Calculated properties

Within DFT-r2SCAN, the Σ31 (651)[-111] symmetric tilt grain boundary in fcc Rh is found to have a radius of the largest interstitial hole, to the nearest nucleus of 2.08 Å.
the Σ = 99 (771) symmetric [1-10] tilt boundary in fcc Ag was studied in DFT-r2SCAN (remark: a lower structure may exist; may depend on the cell's size), where its radius of the largest interstitial hole, to the nearest nucleus equals 2.27 Å.
the Σ25 (710)[001] symmetric tilt grain boundary in bcc Mo was studied in DFT-r2SCAN, where its radius of the largest interstitial hole, to the nearest nucleus equals 2.33 Å.
Within DFT-r2SCAN, the asymmetric 46.4° grain boundary (12 -11 5)/(16 -3 -5) (Σ29) in bcc W is found to have a radius of the largest interstitial hole, to the nearest nucleus of 2.29 Å.
the asymmetric 46.4° grain boundary (12 -11 5)/(16 -3 -5) (Σ29) in fcc Al was studied in DFT-r2SCAN (remark: a lower structure may exist), where its radius of the largest interstitial hole, to the nearest nucleus equals 2.28 Å.
the Σ17 (530)[001] symmetric tilt grain boundary in C11b WSi2 was studied in DFT-r2SCAN, where its radius of the largest interstitial hole, to the nearest nucleus equals 2.13 Å.
Within DFT-r2SCAN, the Σ7 (111) twist grain boundary in fluorite CoSi2 (remark: may include another fault beside the boundary; a lower structure may exist) is found to have a radius of the largest interstitial hole, to the nearest nucleus of 2.29 Å.
Within DFT-r2SCAN, the Σ9 (111)/(-1-15)[1-10] asymmetric tilt grain boundary in diamond-cubic Si is found to have a radius of the largest interstitial hole, to the nearest nucleus of 2.65 Å.
Within DFT-r2SCAN, the Σ25 (534)[11-2] symmetric tilt grain boundary in CsCl-type RuAl is found to have a radius of the largest interstitial hole, to the nearest nucleus of 2.06 Å.
Within DFT-r2SCAN, the Σ17 (410)[001] symmetric tilt grain boundary in L12 Al3Sc is found to have a radius of the largest interstitial hole, to the nearest nucleus of 2.26 Å.
the Σ99 (771)[1-10] symmetric tilt grain boundary in fcc Ir was studied in DFT-r2SCAN, where its radius of the largest interstitial hole, to the nearest nucleus equals 2.09 Å.
the (10-13) twin boundary in WC-type MoP was studied in DFT-r2SCAN, where its radius of the largest interstitial hole, to the nearest nucleus equals 2.22 Å.
Within DFT-r2SCAN, the Σ21 (541)[-111] symmetric tilt grain boundary in bcc Ta (remark: may depend on the cell's size) is found to have a radius of the largest interstitial hole, to the nearest nucleus of 2.00 Å.
the I2 stacking fault on (0 0 0 1) with displacement vector 1/3[1 0 -1 0] in hcp Ru was studied in DFT-r2SCAN, where its radius of the largest interstitial hole, to the nearest nucleus equals 1.92 Å.
the (102)[010] symmetric tilt grain boundary in θ-CuAl2 was studied in DFT-r2SCAN, where its radius of the largest interstitial hole, to the nearest nucleus equals 1.99 Å.
Within DFT-r2SCAN, a (-221) twinning interface in monoclinic HfO2 (remark: may depend on the cell's size) is found to have a radius of the largest interstitial hole, to the nearest nucleus of 2.36 Å.
the Σ3 (441)/(225)[1-10] asymmetric tilt grain boundary in CsCl-type RhAl was studied in DFT-r2SCAN, where its radius of the largest interstitial hole, to the nearest nucleus equals 2.16 Å.
the asymmetric 61.9° grain boundary (1 -5 5)/(-7 -1 1) (Σ17) in bcc Nb was studied in DFT-r2SCAN (remark: may depend on the cell's size), where its radius of the largest interstitial hole, to the nearest nucleus equals 2.18 Å.
Within DFT-r2SCAN, the Σ39 (752)[-111] symmetric tilt grain boundary in fcc Cu is found to have a radius of the largest interstitial hole, to the nearest nucleus of 2.02 Å.
Within DFT-r2SCAN, the (30-32)[1-210] symmetric tilt grain boundary in AlB2-type TiB2 is found to have a radius of the largest interstitial hole, to the nearest nucleus of 1.81 Å.
Within DFT-r2SCAN, the (11-27) symmetric tilt boundary about the [1-100] axis in hexagonal close-packed Hf (remark: may depend on the cell's size) is found to have a radius of the largest interstitial hole, to the nearest nucleus of 2.35 Å.
Within DFT-r2SCAN, the Σ3 asymmetric [1-10] tilt GB with boundary planes (22-1) and (001) in CsCl-type NiAl is found to have a radius of the largest interstitial hole, to the nearest nucleus of 2.06 Å.
the (11-24) twinning boundary in the WC-type phase of WC was studied in DFT-r2SCAN (remark: a lower structure may exist), where its radius of the largest interstitial hole, to the nearest nucleus equals 1.84 Å.
the (210) twin boundary in MnP-type NiSi was studied in DFT-r2SCAN, where its radius of the largest interstitial hole, to the nearest nucleus equals 2.26 Å.